Simulation summary

## Ta (Im$\bar{3}$m), freestanding [100]-oriented nanowire, 0.65 nm in diameter,, 6 atoms/cell
PBEsol on rescaled r2SCAN geometries results
remark: this method missed its lab check on elements' work functions
Φ: 3.75 eV

## coherently strained Au on Ta(110), 1 ML coverage
r2SCAN+rVV10 results
electron work function: 4.33 eV
shortest distance between the first layer and substrate Ta atoms: 2.78 angstrom
Bader partial charge per atom in the first layer: -0.47 e
unsigned Hirshfeld spin moment per atom in the outermost layer: 0.00 μB
surface d-band center vs. E$_F$, top layer: -4.52 eV

## pseudomorphic V on Fe(110), 1 monolayer
r2SCAN+rVV10 results
electron work function: 5.11 eV
shortest distance between the first layer and substrate Fe atoms: 2.50 angstrom
Bader partial charge per atom in the first layer: 0.20 e
unsigned Hirshfeld spin moment per atom in the outermost layer: 0.27 μB
surface d-band center vs. E$_F$, top layer: 0.68 eV

## AlPt (P2$_1$3), freestanding [100]-oriented nanowire, 0.48 nm in diameter,, Al$_3$Pt$_3$ per period, 6 atoms in total
RPBE on rescaled r2SCAN geometries results
remark: this method missed its lab check on elements' work functions; partly reconstructed from the ideal cut
Φ: 4.38 eV

## cyclopentadienyl (Cp) adlayer on Ir(111), cell cross-section 1.03 nm^2
rev-vdW-DF2 results
work function of the adsorbate-covered surface at 3.9 per nm²: 3.44 eV
average QTAIM (Bader) charge per adsorbate at 3.9 nm⁻²: -0.31 e

## coherently strained Ta on Pd(111), 1 ML coverage
r2SCAN+rVV10 results
remark: the program warned about an electronic state; the slab's magnetism may be an artefact
electron work function: 5.25 eV
shortest distance between the first layer and substrate Pd atoms: 2.74 angstrom
Bader partial charge per atom in the first layer: 0.40 e
unsigned Hirshfeld spin moment per atom in the outermost layer: 0.19 μB
surface d-band center vs. E$_F$, top layer: 0.97 eV

## NH$_2$/W(110), cell cross-section 1.14 nm^2
rev-vdW-DF2 results
work function of the adsorbate-covered surface at 0.9 per nm²: 4.66 eV
average QTAIM (Bader) charge per adsorbate at 0.9 nm⁻²: -0.51 e
work function of the adsorbate-covered surface at 3.5 per nm²: 3.84 eV
average QTAIM (Bader) charge per adsorbate at 3.5 nm⁻²: -0.54 e
work function of the adsorbate-covered surface at 5.3 per nm²: 3.33 eV
average QTAIM (Bader) charge per adsorbate at 5.3 nm⁻²: -0.55 e

## AlRu (Pm$\bar{3}$m), free-standing (110) slab, 1.05 nm thick,, 5 layers of atoms, upper face decorated with ordered chlorine adatoms at an areal density of 7.9 nm⁻²
RPBE on rescaled r2SCAN geometries results
remark: this method missed its lab check on elements' work functions
average work function of the top and bottom surfaces: 4.60 eV